Ag$_2$Cu$_2$Al (space group P3m1, #156) was studied in MS-B86bl, where its density of states within about 0.4 eV of the Fermi level equals 0.292 states/eV per atom.
the Pd$_5$NiGeSi$_2$ (010) surface (space group Amm2, #38) (thickness t = 11.3 Å) was studied in r2SCAN+rVV10, where its theoretical band gap equals 0.00 eV.
Within r2SCAN, the BaCrS$_2$ (100) surface (space group P4/nmm, #129) (thickness t = 11.4 Å) is found to have a density of states within about 0.2 eV of the Fermi level of 0.241 states/eV per atom, a spin polarisation near the Fermi level of 100 % and a largest spin moment on one atom of 3.630 μB.
A (001)-cut slab of Ba$_2$Sr$_2$Zn (thickness ≈ 13 Å, indices referred to the ordered cell, Ca substituted for the outermost Sr) was studied in HSE06, where its density of states within about 0.2 eV of the Fermi level equals 1.130 states/eV per atom.
Within r2SCAN+rVV10, neutral antisite Ti on the Cu sublattice ($\mathrm{Ti_{Cu}}$) in CuTiO$_3$ (space group P$\bar{1}$, #2) (supercell size: 30 atoms, reference: pure elements) (remark: doubtful: it includes the strain energy of another functional's geometry) is found to have a formation energy of -6.06 eV.
the FeCo$_2$Al$_3$ (110) surface (space group P4/mmm, #123) (thickness t = 4.0 Å) was studied in PBEsol, where its magnetic moment equals 0.44 μB per atom.
Within PBEsol, the (100) surface of KP (space group P212121) (15.0 Å film) (remark: doubtful: the gap is so narrow that the bands may be crossed or inverted) is found to have a theoretical band gap of 0.07 eV.
La$_5$Pt$_2$Sn (space group Fmmm, #69) was studied in r2SCAN+SOC, where its density of states within about 0.4 eV of the Fermi level equals 0.925 states/eV per atom.
the Co$_3$Al$_4$ (0001) surface (space group R$\bar{3}$m, #166) (thickness t = 12.8 Å) was studied in LDA (remark: doubtful: it includes the strain energy of another functional's geometry), where its surface energy equals 2.02 J/m².
Within PBEsol, a (101)-cut slab of Ca$_3$W$_2$N$_6$ (thickness ≈ 8 Å, indices referred to the ordered cell, As substituted for the outermost N) is found to have a mean distance to the nearest neighbour of 2.046 Å, a height between the outermost atoms of 9.319 Å and a distance from a replaced site to the nearest atom of the rest of the film of 2.436 Å.
Neutral H in an interstitial position ($\mathrm{H_{i}}$) in GeSiC (space group P1, #1) (supercell size: 48 atoms, reference: pure elements) was studied in r2SCAN, where its formation energy equals 0.28 eV.
Cu incorporated on the Pt sublattice ($\mathrm{Cu_{Pt}}$) (10-fold site) in ZrPt$_7$Ge$_2$ (space group Fmmm, #69) (substituted fraction x = 1/21) was studied in SevenNet-l3i5 (machine-learned potential), where its substitution energy equals 0.49 eV.
Within TASK, the CaHg$_2$ (11$\bar{2}$0) surface (space group P6/mmm, #191) (thickness t = 9.8 Å) is found to have a work function of 3.29 eV.
Within PBEsol, Mo incorporated on the W sublattice ($\mathrm{Mo_{W}}$) (3-fold site) in Nb$_2$WAlC$_2$ (space group P3m1, #156) (substituted fraction x = 1/8) (remark: doubtful: the cell may not be fully relaxed) is found to have a substitution energy of -0.36 eV.
Within r2SCAN+SOC, the Ba$_2$Pt$_4$InSn (10$\bar{1}$0) surface (space group P$\bar{3}$m1, #164) (thickness t = 8.0 Å) is found to have a surface energy of 1.17 J/m².
the MgScGa (10$\bar{1}$0) surface (space group P$\bar{6}$2m, #189) (thickness t = 18.1 Å) was studied in r2SCAN+D3(BJ)-ATM, where its work function equals 3.54 eV.